First-principles data

* HgPH$_3$ [P2$_1$/m, #11], 2D form, layer number N = 1: HSE06 calculated band gap 3.19 eV
* Fe$_2$Pt$_2$PdNi$_3$ [P4mm, #99], neutral Ni on the Pt site, 32-atom cell, chemical potentials of the pure elements: PBEsol defect formation energy 0.14 eV
* Hf$_2$ZrSnSe$_8$ [P2/m, #10], neutral vacant Se site (site 4 of 4), 24-atom cell, chemical potentials of the pure elements: MACE-MPA-0 (machine-learned potential) (remark: doubtful: it includes the strain energy of another functional's geometry) defect formation energy 2.95 eV
* CrSeBr [Pmmn, #59], 2D form, 2-layer: rVV10+SOC largest spin moment on one atom 2.963 μB, largest orbital moment on one atom, in size 0.007 μB